DFT results

interstitial F at the Σ5 (310)[001] symmetric tilt grain boundary in θ-CuAl2, most stable site, one solute atom per 0.91 nm² by r²SCAN → nearest Al neighbor distance of the F solute 1.76 Å, F solute Voronoi volume 13.9 Å3
interstitial F at the Σ7 (321)[-111] symmetric tilt grain boundary in CsCl-type RuAl, optimal segregation site, A = 1.00 nm² per solute atom by r²SCAN → nearest Al neighbor distance of the F solute 1.91 Å, nearest Ru neighbor distance of the F solute 2.19 Å, atoms-in-molecules (AIM) charge of the F solute atom -0.95 e, F solute Voronoi volume 11.7 Å3